DFT-LDA predicts that Pca2₁ Hf0.5Zr0.5O2 with Ga on 3.12% and P on 3.12% of the cation sites (zero external stress, single Hf15Zr15GaPO64 SQS cell, concerted ferroelectric switching via tetragonal geometry) (remark: not checked against measurements; the tetragonal structure is distorted) has a switching barrier of 29.8 meV per formula unit, an energy of the reversed state relative to the start, with the dopants left in place of -3.2 meV per formula unit and a spontaneous polarization (half the charge switched along c) of 48.6 μC/cm².

r2SCAN + Landauer transport gives B solute at the fcc Cu Σ3 (112)[1-10] STGB (at interstitial sites, 1.6 atoms nm⁻² of solute) (remark: this method missed its lab check on pure metals' clean boundaries; may not be converged) a specific resistance added to the clean boundary's of 0.117 fΩ m², a specific resistance of 0.222 fΩ m², a mean electron reflection probability of 20.0 % and a Landauer conductance per area of 0.9014 ×10¹⁵ S/m².

r2SCAN+rVV10//rev-vdW-DF2 predicts that CHC(CF3)(O)O* → CHC(CF3)O* + O* on Ir(100) (remark: not checked against measurements) has a reaction energy (each species adsorbed separately) of -0.70 eV.

HSE06 on r2SCAN geometries gives silicon-doped c-BN (F-43m) (Si on 3.12% of N sites, 2.7×10²¹ Si atoms per cm³) (ordered doping, neutral 3m-symmetry centers, lattice parameters constrained to undoped r2SCAN values, excluding spin-orbit coupling) (remark: not checked against measurements; another form is close in energy, and other methods may prefer it) a magnetic moment per dopant of 1 μB, a magnetic moment on Si of 0.21 μB and a magnetic moment on Si's neighbors of 0.29 μB.

DFT (PBEsol) predicts that a single Mg adatom at an A step (with a square microfacet) of Ag(111) (remark: the same calculation in r2SCAN+rVV10 missed its lab check on barriers) has a hopping barrier on the upper terrace of 0.045 eV, a hopping barrier along the step's foot of 0.243 eV, a barrier for descending the step by a hop, from its upper edge of 0.374 eV, a Ehrlich-Schwoebel barrier by a hop (descent saddle less terrace saddle) of 0.358 eV, a barrier for descending the step by exchange, from its upper edge of 0.326 eV and a Ehrlich-Schwoebel barrier by exchange (descent saddle less terrace saddle) of 0.310 eV.

ωB97M-V//ωB97X-D3(BJ) gives the gas-phase dissociative ionization e⁻ + Hf(NMe2)3(OSiH3) → Hf(NMe2)2(OSiH3) + NMe2⁺ (rearranged) + 2 e⁻ (remark: not checked against measurements) a thermochemical threshold energy at 0 K of 9.90 eV.

r2SCAN-D4/SMD//B3LYP-D4 gives the aqueous cleavage of the In-As bond of In(OH)2(H2O)-AsH2 (a cluster model of InAs) by HF (1 further explicit water, etchant at 1 mol/L, a path on which the metal first binds the new group) (remark: this method missed its lab check; the change with temperature is unreliable; the metal has fewer neighbors than in many solids, so may react far more easily than its film; the metal may hold too few waters; ωB97M-V's barriers on metals are below measured ones) a log10 of the Eyring rate per bond in s⁻¹ (80 °C, 1 mol/L of etchant) of -1.0.

B3LYP-D4/C-PCM gives the second transition state in the aqueous oxidation of the Ge-Ge bond of Ge(GeH3)(OH)2-GeH3 (a cluster model of germanium) by H2SO5 (3 further explicit waters, etchant at 1 mol/L, its parts already together, multistep oxidation; at this point: 2 Ge-O bonds form, Ge-Ge breaks, O-O breaks and 2 H transfers) a Ge-Ge distance (bond to the leaving group) of 2.571 Å, a magnitude of the imaginary frequency of 512 cm-1, a Ge-O distance (forming bond) of 3.090 Å and an angle between the forming bond and the bond to the leaving group of 98 degrees.

LAK ΔSCF on r2SCAN geometries predicts that an In atom (neighbours O at 2.07, 2.13, 2.15, 2.17 and 2.17 Å; nearest metal Ga at 3.08 Å; 3.81 Å from the defect) at interstitial H (charge +1; as a hydroxyl; nearest metals Zn at 2.6 Å, In at 2.6 Å, In at 2.7 Å, Zn at 2.9 Å and Ga at 3.2 Å) in a-InGaZnO4 model prepared by cooling at 270 K/ps (remark: not checked against measurements; a learned potential made the glass; includes a lasting rearrangement of the glass; without the cell's charged background, about 0.2 eV higher per unit of positive charge) has a core-level In 3d binding-energy shift (relative to its element's mean in the defect-free film) of 0.36 eV.

r2SCAN+rVV10//rev-vdW-DF2 predicts that the surface reaction (CH3)3CNH2* → (CH3)3CNH* + H* over Mo(110) in the presence of 2.3 adsorbed acac groups per nm² (1.75 nm² cell, acac: acetylacetonate) (remark: the same calculation in rev-vdW-DF2 missed its lab check on clean surfaces' barriers; the layer has a lower arrangement that the search missed; the barrier may be too high, as the path starts above the reactants' lowest state; any barrier to entering the layer is left out) has an energy of the transition state relative to the gas-phase reactant of 0.00 eV.

r2SCAN+rVV10 gives a C atom (in C6H18N3Zr; bonded to 3 H and N; one of 6 alike) of the adsorbed product of the step N-H* + Zr(NMe2)4 → N-Zr(NMe2)3* + HNMe2 on NH-terminated TiN(111) (1 ML of NH on the sites of the next N layer) (coverage 1.08 × 10¹⁴ cm⁻²) (remark: an idealized termination; the product may have lower forms) a shortest bond length C-H of 1.09 Å, a longest bond length C-H of 1.11 Å, a bond length C-N of 1.45 Å and a height above the adsorbate-free surface's top heavy atom of 3.5 Å.

PBEsol on HSE06 geometries gives a Ge_Si-Zr_Si pair in alpha-quartz silicon dioxide (charge -1, spin 1/2, about C1 symmetry, nucleus: O with 1 Si at 1.59 Å and 1 Ge at 1.81 Å, 1.81 Å from the atom with the most spin) (remark: a lower, rearranged state exists) an isotropic ¹⁷O hyperfine coupling a of -52.9 MHz, an axial ¹⁷O hyperfine coupling b (A∥ = a + 2b) of -7.26 MHz, a quadrupole coupling eQVzz/h of ¹⁷O of -5.14 MHz and a net spin on the atom (in its Voronoi cell) of 0.049 electrons.

r2SCAN meta-GGA predicts that a Ga atom (neighbours O at 1.87, 1.94, 1.99, 2.02 and 2.07 Å; nearest metal Ga at 2.86 Å; 1.95 Å from the defect) at an O vacancy with one H 2.5 Å away (charge 0; as H on metal; the missing O was bonded to 1 In and 3 Ga; the metals nearest to the vacant site are Ga at 1.8 Å, Ga at 2.0 Å, Ga at 2.3 Å, In at 2.6 Å and Ga at 3.2 Å) in amorphous In-Ga oxide (In:Ga = 1:2) (remark: not checked against measurements; a learned potential made the glass; this method's Ga and In couplings were 30 to 70% too small in two measured radicals; the isotropic part lacks core polarization; this form is never the stable one in HSE06) has an isotropic ⁶⁹Ga hyperfine coupling of 221 MHz, a principal ⁶⁹Ga hyperfine value (smallest in size) of 206 MHz, a principal ⁶⁹Ga hyperfine value (middle in size) of 206 MHz and a principal ⁶⁹Ga hyperfine value (largest in size) of 250 MHz.

r2SCAN-D4/SMD//B3LYP-D4 gives the aqueous-phase Si–N bond cleavage of Si(OSiH3)2(NH2)–NHSiH3 (silicon oxynitride cluster) by HF2⁻ in the presence of NH4⁺ (3 additional explicit water molecules, 1 M preassociated etchant, associative pathway) (remark: this method missed its lab check; the change with temperature is unreliable; probably overstates the barrier, as another protonated group would leave first; ωB97M-V's Si-N barriers are far below those from measured etch rates) a log10 of the Eyring rate per bond in s⁻¹ (80 °C, 1 mol/L of preassociated etchant) of 7.7.

r2SCAN+rVV10 predicts that a surface Hf atom (bonded to 4 F and 4 O; 2.3 Å below the adsorbate-free surface's top heavy atom) beside intact adsorbed H2O2 on fluorinated (-111) surface of monoclinic HfO2 with 18.3 F atoms per nm² (coverage 0.76 × 10¹⁴ cm⁻²) (remark: the surface is metastable, as it has a lower form; a bond of the surface opens) has a shortest bond length Hf-F of 1.95 Å, a longest bond length Hf-F of 2.22 Å, a shortest bond length Hf-O of 2.08 Å and a longest bond length Hf-O of 2.36 Å.

DD-RSH-CAM predicts that C_i in zinc-blende ZnS (remark: a lower state may be missing; this method missed its lab check) has a lowest stable charge of -2 e.